Computed values

We ran r2SCAN+rVV10 on the (010) surface of C20H31N8O11V3Zn2 in P1 (ending in half a plane of H over N, from the bulk band edges) and found that its CBM depth below vacuum is 3.64 eV.

We ran HSE06 on Cu1 P15 (1-10) in P-1 (terminated by P over P, P, 2 P, P and P, from the bulk band edges) and found that its CBM depth below vacuum is 4.04 eV.

When F6 In2 Si1 (010) in Fmmm (terminated by 2 F over In2SiF2, from the bulk band edges) is calculated with r2SCAN+rVV10, the CBM depth below vacuum is 3.79 eV.

When wadeite-type Rb2TiSi3O9 (10-12) (terminated by O (out of SiO) over O (out of RbO), O, Rb (out of RbO), O, Si, Si (out of SiO) and Rb, from the bulk band edges) is calculated with HSE06, the CBM depth below vacuum is 2.05 eV.

We ran r2SCAN+rVV10 on Se1 Sr3 Te2 (10-11) in P-3m1 (terminated by half a plane of Sr over Te, Sr and Se, from the bulk band edges) and found that its CBM depth below vacuum is 2.20 eV.

We ran HSE06 on B2 Fe1 Mn1 O6 (11-1) in P-1 (terminated by 2 O over MnFeB2O2, from the bulk band edges) and found that its CBM depth below vacuum is 5.64 eV.

We ran HSE06 on Au1 Ca1 Te3 Y1 (001) in P21/m (terminated by 2 Te over Y, from the bulk band edges) and found that its CBM depth below vacuum is 4.21 eV.

When a (100)-oriented surface of bodieite (Bi2(SO4)(TeO3)2) (terminated by O over O and Bi, from the bulk band edges) is calculated with r2SCAN, the CBM depth below vacuum is 3.09 eV.

In the lab, WO3 (P21/c) shows an electron affinity of 6.4 eV. When tetragonal tungsten trioxide (001) in P4/nmm (terminated by half a plane of O over W, from the bulk band edges) is calculated with HSE06, the CBM depth below vacuum is 6.85 eV.

When the (001) surface of Mg2CdZn2Te5 in I-4m2 (ending in half a plane of Cd over Te, from the bulk band edges) is calculated with HSE06, the CBM depth below vacuum is 3.21 eV.

When In1 Na3 O8 P2 (100) in C2/m (terminated by half a plane of O over Na, from the bulk band edges) is calculated with r2SCAN, the CBM depth below vacuum is 3.04 eV.

When Cr1 S4 Y2 (010) in Pca21 (terminated by S (out of YCrS3) over YCrS2 (out of YCrS3) and Y, from the bulk band edges) is calculated with r2SCAN, the CBM depth below vacuum is 4.44 eV.

We ran r2SCAN+rVV10 on Ge2 O7 S1 (010) in Pmn21 (terminated by O (out of 3 O) over S, 2 O (out of 3 O) and O, from the bulk band edges) and found that its CBM depth below vacuum is 5.40 eV.

When Al3 Ca1 La1 O7 (100) in P21 (terminated by Ca over half a plane of La and 2 O, from the bulk band edges) is calculated with r2SCAN, the CBM depth below vacuum is -1.42 eV.

We ran HSE06 on Cu7 O12 Y1 (110) in Im-3 (terminated by 2 O over O, from the bulk band edges) and found that its CBM depth below vacuum is 6.07 eV.

We ran HSE06 on Hg2 Mg1 Te3 (010) in Cc (terminated by MgHgTe2 over Hg2Te2, from the bulk band edges) and found that its CBM depth below vacuum is 4.48 eV.

Experiment gives MnO2 (β, P42/mnm) an electron affinity of 5.29 eV (pyrolytic, high vacuum after heat treatment). When γ-manganese dioxide (001) in C2/m (terminated by O over Mn, from the bulk band edges) is calculated with r2SCAN+U, the CBM depth below vacuum is 6.63 eV.

When Ba1 Ca1 Cr1 F7 (010) in P2/c (terminated by half a plane of F over 2 F, from the bulk band edges) is calculated with r2SCAN+U, the CBM depth below vacuum is 3.22 eV.

We ran r2SCAN on a (01-12)-oriented surface of natrotantite (Na2Ta4O11) (terminated by 0.5 Na (out of NaO) over O, 2 O, Ta, O, Ta, O, Ta, 2 O, O, NaO and TaO, from the bulk band edges) and found that its CBM depth below vacuum is 3.71 eV.

When ordered inverse spinel magnesium orthotitanate (100) (terminated by 2 O over 2 Ti, from the bulk band edges) is calculated with r2SCAN, the CBM depth below vacuum is 3.41 eV.

When pyrochlore Nd2Pt2O7 (331) (terminated by O over 2 Pt (out of NdPt3), O and O, from the bulk band edges) is calculated with HSE06 (remark: 4f levels left out), the CBM depth below vacuum is 3.65 eV.

When B4 Bi1 Cr3 O12 (10-11) in R32 (terminated by O over O and Cr, from the bulk band edges) is calculated with HSE06, the CBM depth below vacuum is 2.92 eV.

When F6 Mg1 Rh1 (0001) in R-3 (terminated by half a plane of Mg over 3 F, from the bulk band edges) is calculated with r2SCAN, the CBM depth below vacuum is 8.37 eV.

When thiospinel CoRh2S4 (100) in Fd-3m (terminated by 2 S over 2 Rh, from the bulk band edges) is calculated with r2SCAN, the CBM depth below vacuum is 5.32 eV.

We ran r2SCAN on the (110) surface of GeS2 in I-42d (ending in half a plane of Ge over S, from the bulk band edges) and found that its CBM depth below vacuum is 3.72 eV.

When Mg2 Se1 Te1 (11-3) in Cm (terminated by Mg2 Se1 Te1 over Mg2 Se1 Te1, from the bulk band edges) is calculated with r2SCAN+rVV10, the CBM depth below vacuum is 3.28 eV.

When Ge1 In4 S4 (110) in Pa-3 (terminated by half a plane of In2Ge2S2 over In, from the bulk band edges) is calculated with r2SCAN, the CBM depth below vacuum is 4.45 eV.

In experiments on SiO2 (amorphous), the electron affinity is 0.9 eV (300 K, approximate). When silica (110) in Fd-3m (terminated by half a plane of O over SiO, from the bulk band edges) is calculated with r2SCAN, the CBM depth below vacuum is 4.31 eV.

We ran HSE06 on Ba2 O3 Pd1 (110) in Immm (terminated by O over Ba2PdO2, from the bulk band edges) and found that its CBM depth below vacuum is 3.71 eV.

When Ag1 Cu1 O4 Y2 (10-10) in P-6m2 (terminated by CuO2 over 2 Y, from the bulk band edges) is calculated with r2SCAN, the CBM depth below vacuum is 2.62 eV.

When Ag1 Ga1 Ge1 O4 (100) in I-4 (terminated by O over O and AgGaGe, from the bulk band edges) is calculated with r2SCAN, the CBM depth below vacuum is 6.05 eV.

We ran r2SCAN on O3 Pd1 Sr1 (110) in C2221 (terminated by Sr over O, from the bulk band edges) and found that its CBM depth below vacuum is 3.82 eV.